We ran LAK on r2SCAN geometries on an O atom (bonded to 3 In at 2.03 to 2.17 Å) in amorphous In2O3 (defect-free, quenched sample 7) (remark: such values missed their lab check; a learned potential made the glass; the sign means little, as η is near 1) and found that its nuclear quadrupole coupling constant C_Q of ¹⁷O is -2.97 MHz. When an O atom (neighbours Ga at 1.83 Å (which has 4 O), In at 2.06 Å (5 O), In at 2.26 Å (5 O); 3.36 Å from the defect) at an O vacancy with one H 3.7 Å away (charge -1; as H on metal; the missing O was bonded to 1 In and 2 Ga; the metals nearest to the vacant site are In at 1.5 Å, In at 2.0 Å, In at 2.4 Å, In at 3.3 Å and Ga at 3.3 Å) in amorphous In-Ga-O with In:Ga = 1:1 is calculated with LAK on r2SCAN geometries (remark: such values missed their lab check; a learned potential made the glass; it may ionize in a larger cell; metals trap two of the electrons, and in HSE06 such forms are almost never as stable as charge +1), the nuclear quadrupole coupling constant C_Q of ¹⁷O is 3.86 MHz and the electric field gradient asymmetry parameter is 0.54. We ran LAK on r2SCAN geometries on an O atom (of a hydroxyl; neighbours Zn at 1.97 Å (which has 4 O), In at 2.10 Å (5 O); H at 0.974 Å; 0.97 Å from the defect) at an O vacancy holding two H (charge +2; as one H on metal and a hydroxyl; the missing O was bonded to 3 In and 1 Zn; nearest metals Zn at 1.9 Å, In at 2.1 Å, In at 2.2 Å, Ga at 3.7 Å and In at 3.8 Å) in amorphous mixed oxide of indium, gallium and zinc in the atomic proportions 2:1:2 (remark: such values missed their lab check; a learned potential made the glass; the sign means little, as η is near 1) and found that its nuclear quadrupole coupling constant C_Q of ¹⁷O is -6.40 MHz and its electric field gradient asymmetry parameter is 0.94. When an O atom (bonded to 1 In and 2 Ga at 1.86 to 2.12 Å) in amorphous mixed oxide of indium, gallium and zinc in the atomic proportions 2:3:1 (no defects, quench #6) is calculated with LAK on r2SCAN geometries (remark: such values missed their lab check; a learned potential made the glass), the nuclear quadrupole coupling constant C_Q of ¹⁷O is 3.07 MHz. When an O atom (bonded to 3 Ga; 3.14 Å from the defect) at an O vacancy (charge +2; the missing O was bonded to 3 Ga; nearest metals Ga at 1.9 Å, Ga at 2.4 Å, Ga at 2.7 Å, Ga at 3.0 Å and Ga at 3.2 Å) in Ga2O3 in the amorphous phase is calculated with LAK on r2SCAN geometries (remark: such values missed their lab check; a learned potential made the glass), the nuclear quadrupole coupling constant C_Q of ¹⁷O is 5.44 MHz. We ran HSE06 on r2SCAN geometries on an O atom (bonded to 2 In, 1 Ga and 1 Zn; 3.73 Å from the defect) at interstitial H (charge -1; as a hydroxyl; nearest metals In at 2.5 Å, In at 2.6 Å, In at 2.6 Å, Ga at 2.7 Å and Zn at 3.0 Å) in amorphous mixed oxide of indium, gallium and zinc in the atomic proportions 5:1:3 (remark: such values missed their lab check; a learned potential made the glass; it may ionize in a larger cell; metals trap two of the electrons, and in HSE06 such forms are almost never as stable as charge +1) and found that its nuclear quadrupole coupling constant C_Q of ¹⁷O is 2.63 MHz. When an O atom (bonded to 2 Ga and 1 Zn; 2.55 Å from the defect) at an O vacancy holding two H (charge 0; as two H on metals; the missing O was bonded to 2 Ga and 1 Zn; nearest metals Ga at 2.0 Å, Zn at 2.0 Å, Ga at 2.3 Å, Ga at 3.2 Å and Ga at 3.2 Å) in amorphous Ga-Zn oxide (Ga:Zn = 2:1) is calculated with LAK on r2SCAN geometries (remark: such values missed their lab check; a learned potential made the glass), the nuclear quadrupole coupling constant C_Q of ¹⁷O is -4.66 MHz. We ran LAK on r2SCAN geometries on an O atom (bonded to 1 In and 3 Zn; 2.99 Å from the defect) at an O vacancy with one H 2.6 Å away (charge -1; as H on metal; the missing O was bonded to 2 In and 1 Zn; the metals nearest to the vacant site are Zn at 1.7 Å, In at 1.7 Å, In at 1.9 Å, In at 3.2 Å and Zn at 3.7 Å) in amorphous In-Zn-O with In:Zn = 1:2 (remark: such values missed their lab check; a learned potential made the glass; metals trap two of the electrons, and in HSE06 such forms are almost never as stable as charge +1) and found that its nuclear quadrupole coupling constant C_Q of ¹⁷O is -2.32 MHz. We ran LAK on r2SCAN geometries on an O atom (of a hydroxyl; neighbours Ga at 1.85 Å (which has 4 O), Zn at 2.13 Å (5 O); H at 0.981 Å; 0.98 Å from the defect) at interstitial H (charge -1; as a hydroxyl; nearest metals Ga at 2.3 Å, Ga at 2.5 Å, Ga at 2.6 Å, Zn at 2.7 Å and Ga at 2.9 Å) in amorphous Ga-Zn-O with Ga:Zn = 5:1 (remark: such values missed their lab check; a learned potential made the glass; metals trap two of the electrons) and found that its nuclear quadrupole coupling constant C_Q of ¹⁷O is 6.30 MHz and its electric field gradient asymmetry parameter is 0.49. We ran HSE06 on r2SCAN geometries on an O atom (bonded to 4 In; 2.99 Å from the defect) at interstitial H (charge +1; as a hydroxyl; nearest metals In at 2.4 Å, In at 2.6 Å, Ga at 2.8 Å, In at 2.8 Å and In at 3.0 Å) in amorphous In-Ga oxide (In:Ga = 3:1) (remark: such values missed their lab check; a learned potential made the glass; includes a lasting rearrangement of the glass) and found that its nuclear quadrupole coupling constant C_Q of ¹⁷O is 2.02 MHz. When an O atom (of a hydroxyl; neighbours In at 2.26 Å (which has 6 O), Zn at 2.34 Å (5 O), Zn at 2.42 Å (5 O), In at 2.64 Å (6 O); H at 0.968 Å; 0.97 Å from the defect) at interstitial H (charge -1; as a hydroxyl; nearest metals In at 2.5 Å, Zn at 2.6 Å, In at 2.7 Å, In at 2.7 Å and Zn at 2.8 Å) in amorphous In-Ga-Zn oxide (In:Ga:Zn = 1:2:1) is calculated with HSE06 on r2SCAN geometries (remark: such values missed their lab check; a learned potential made the glass; it may ionize in a larger cell; metals trap two of the electrons, and in HSE06 such forms are almost never as stable as charge +1; includes a lasting rearrangement of the glass), the nuclear quadrupole coupling constant C_Q of ¹⁷O is -6.31 MHz and the electric field gradient asymmetry parameter is 0.47. When an O atom (bonded to 2 Ga and 1 Zn at 1.80 to 1.96 Å) in amorphous Ga-Zn-O with Ga:Zn = 1:2 (no defects, quench #7) is calculated with r2SCAN with semicore states (remark: such values missed their lab check; a learned potential made the glass), the nuclear quadrupole coupling constant C_Q of ¹⁷O is 5.37 MHz. We ran LAK on r2SCAN geometries on an O atom (bonded to 4 Zn at 1.93 to 2.06 Å) in amorphous mixed oxide of indium, gallium and zinc in the atomic proportions 2:1:3 (no defects, quench #5) (remark: such values missed their lab check; a learned potential made the glass) and found that its nuclear quadrupole coupling constant C_Q of ¹⁷O is 1.51 MHz. We ran r2SCAN on an O atom (bonded to 2 Ga and 2 Zn; to 2 Ga and 1 Zn without the defect; 3.98 Å from the defect) at an O vacancy holding two H (charge +2; as one H on metal and a hydroxyl; the missing O was bonded to 2 Ga and 1 Zn; nearest metals Ga at 1.8 Å, Ga at 1.9 Å, Zn at 2.6 Å, Zn at 3.2 Å and Ga at 3.4 Å) in amorphous mixed oxide of indium, gallium and zinc in the atomic proportions 1:3:6 (remark: such values missed their lab check; a learned potential made the glass) and found that its nuclear quadrupole coupling constant C_Q of ¹⁷O is 4.16 MHz and its electric field gradient asymmetry parameter is 0.53. When an O atom (bonded to 1 In, 2 Ga and 1 Zn; 3.02 Å from the defect) at interstitial H (charge -1; as a hydroxyl; nearest metals Ga at 2.3 Å, Ga at 2.5 Å, Ga at 2.5 Å, Ga at 2.6 Å and Ga at 2.7 Å) in amorphous mixed oxide of indium, gallium and zinc in the atomic proportions 1:4:1 is calculated with LAK on r2SCAN geometries (remark: such values missed their lab check; a learned potential made the glass; it may ionize in a larger cell; metals trap two of the electrons, and in HSE06 such forms are almost never as stable as charge +1), the nuclear quadrupole coupling constant C_Q of ¹⁷O is 1.53 MHz. When an O atom (bonded to 4 In; 3.40 Å from the defect) at an O vacancy holding one H (charge +1; as H on metal; the missing O was bonded to 4 In; nearest metals In at 2.1 Å, In at 2.2 Å, In at 2.2 Å, In at 2.4 Å and In at 3.8 Å) in amorphous In-Zn-O with In:Zn = 5:1 is calculated with HSE06 on r2SCAN geometries (remark: such values missed their lab check; a learned potential made the glass; includes a lasting rearrangement of the glass), the nuclear quadrupole coupling constant C_Q of ¹⁷O is 2.63 MHz.